Computed values

When Co₃Pt₂Cu₃ (space group P4mm) (ε_biax = -2% in the (001) plane) is calculated with DFT-LDA, the magnetization M is 0.67 μ_B/atom.
When Fe₂Co₂Ni (space group R3m) is calculated with r2SCAN meta-GGA, the magnetization M is 1.97 μ_B/atom.
When YFe₅ (space group P6/mmm) is calculated with r2SCAN meta-GGA, the magnetization M is 1.89 μ_B/atom.
When ScCo2 (space group Fd-3m) is calculated with vdW-DF-C09, the magnetization M is 0.13 μ_B/atom.
When Ba₃VO₅ (space group I4/mcm) is calculated with PBE+U, the magnetization M is 0.00 μ_B/atom.
We ran PBE+U on Na₂ZnV₂O₇ (space group P4̄2₁m) and found that its magnetization M is 0.00 μ_B/atom.
When Mn₃SnN (space group R3̄m) is calculated with DFT-LDA, the magnetization M is 0.00 μ_B/atom. Experimentally, Mn3SnN (perovskite, Pm-3m) has a saturation moment per atom of 0.396 μB (ferromagnetic, per Mn atom).
When Ca₂PbMnO₆ (space group I4/m) is calculated with GGA-PBE, the magnetization M is 0.30 μ_B/atom.
We ran GGA-PBEsol on Ba₂Mn₃As₂O₂ (space group I4/mmm) (lattice fixed to that of Ba₂Zn₃As₂O₂) (remark: doubtful) and found that its magnetization M is 0.83 μ_B/atom.
We ran r2SCAN+rVV10 on CaFeSi₂O₆ hedenbergite and found that its magnetization M is 0.40 μ_B/atom.
We ran GGA-PBE on FeCo₂CSn (space group P4/mmm) (ε_biax = -0.75% in the (001) plane) and found that its magnetization M is 0.51 μ_B/atom.
We ran GGA-PBE on PbVO₂Se (space group P4/mmm) and found that its magnetization M is 0.22 μ_B/atom.
When RhCu (space group Pm3̄m) is calculated with GGA-PBE, the magnetization M is 0.47 μ_B/atom.
We ran WC on NiCu₂Ag (space group P4/mmm) (lattice fixed to that of NiCu₂Zn) and found that its magnetization M is 0.00 μ_B/atom.
We ran r2SCAN meta-GGA on BaCoF4 (space group Cmc21) (+1% biaxial strain in the (001) plane) and found that its magnetization M is 0.50 μ_B/atom.
When Ta₂Cr₃NbC₆ (space group Pmmm) (-0.75% strain applied along the [010] axis) is calculated with DFT-LDA, the magnetization M is 0.40 μ_B/atom.
We ran GGA-PBEsol on Ba₂FeMoSe₆ (space group I4/m) (pressurized to 6 GPa) (remark: doubtful) and found that its magnetization M is 0.20 μ_B/atom.
When Fe₂Ag₄GaSi (space group R3̄m) is calculated with GGA-PBE, the magnetization M is 0.76 μ_B/atom.
We ran GGA-PBE on V2FeB2 (space group Pmc21) and found that its magnetization M is 0.00 μ_B/atom.
When Hf3NbFe8 (space group P3m1) is calculated with GGA-PBE, the magnetization M is 0.97 μ_B/atom.
When Co₂Al₃ (space group R3̄m) is calculated with GGA-PBEsol, the magnetization M is 0.22 μ_B/atom.
We ran DFT-LDA on Fe₃Mn (space group R3̄m) and found that its magnetization M is 1.61 μ_B/atom.
We ran HSE06 hybrid DFT on FeCuIr₄Se₈ (space group F4̄3m) (remark: not the ground state) and found that its magnetization M is 0.36 μ_B/atom.
When Gd₂CF₂ (space group P3̄m1) is calculated with GGA-PBEsol, the magnetization M is 2.80 μ_B/atom.